Calculated properties

Hg(C2H3N3)(OH)(H2O)2⁺ (aq) (seesaw, singlet, ligand bound by 1 ring N, protonated at ring N; ligand, in any protonation state: 1,2,4-triazole) was studied in B3LYP-D4/C-PCM with 12 explicit outer waters, where its avg. d(Hg–N_ring) equals 2.093 angstrom, its average mercury–hydroxide bond distance equals 2.020 angstrom, its mean mercury–oxygen distance for inner-sphere water ligands equals 2.682 angstrom, its number of solute–H···OH₂ hydrogen bonds to the outer waters equals 6 and its total number of HBs accepted from the outer solvating waters equals 3.